First-principles data

4H-silicon carbide, Os at the Si position, 4H polytype, charge -1, spin 1/2, on the hexagonal site of Si, about Cs symmetry, nucleus: Si with 4 C at 1.88 to 1.90 Å, 3.09 Å from the atom with the most spin, mean of 2 alike by HSE06 (remark: the isotropic part lacks core polarization) -> smallest-magnitude principal value of the ²⁹Si hyperfine tensor -12.9 MHz, middle principal silicon-29 HFC value by magnitude -13.2 MHz, largest-magnitude principal value of the ²⁹Si hyperfine tensor -15.8 MHz